DFT results

TiZrHf2S8, isolated sheet by DFT-PBEsol => CBM effective mass 0.49 m_0
W3MoS8 [Imm2], +0.8% biaxial strain in the (001) plane by PBE+D3(BJ) (remark: doubtful) => CBM effective mass 0.57 m_0
AgPO3 [R3m] by WC => CBM effective mass 0.42 m_0
Al2GaSb3 [Imm2], +2% uniaxial strain along [010] by AM05 => CBM effective mass 0.05 m_0
Ba2SrTi3O9 [Cmmm] by DFT-PBEsol => CBM effective mass 0.55 m_0
LuCs3I3Br3 [R3m], at 1 GPa by DFT-PBEsol => CBM effective mass 0.38 m_0
AlSc2N3 [C2/m] by DFT (LDA) (remark: doubtful: the gap is so narrow that the bands may be inverted) => CBM effective mass 0.27 m_0
W4S5Se3 [Pm], +3% biaxial strain in the (001) plane by DFT (LDA) => CBM effective mass 0.42 m_0
NbInO4 [P-4m2], at 2 GPa by DFT-PBEsol (remark: doubtful) => CBM effective mass 0.67 m_0
TiZrBa2O6 [Pmm2], -2% biaxial strain in the (001) plane by DFT-PBE => CBM effective mass 0.68 m_0
Bi2PbHfO6 [R-3], at 3 GPa by r2SCAN+SOC => CBM effective mass 0.75 m_0
Mo2S3Te [P3m1], -3% biaxial strain in the (0001) plane by PBE+D3(BJ) => CBM effective mass 0.51 m_0